Crystal	Symmetry	System	Theory	Remark	Electron band mass [m_0]	measured
Cs$_{2}$CuInBr$_{6}$	I4/mmm	under biaxial strain of +0.75% in the (110) plane	PBE	-	1.09	-
ScNbO$_{4}$	Cmmm	lattice parameters set to YNbO$_{4}$ values	PBEsol	-	0.91	-
GeSi$_{2}$	Imma	at 1.5 GPa	GFN1-xTB (tight binding)	doubtful: the gap is so narrow that the bands may be inverted	0.37	-
C	Ia-3	under biaxial strain of +2.4% in the (110) plane	rSCAN	-	0.40	unstrained C (diamond, Fd-3m): electron mass = 0.386 m_e (single crystal, conductivity, time-resolved cyclotron resonance)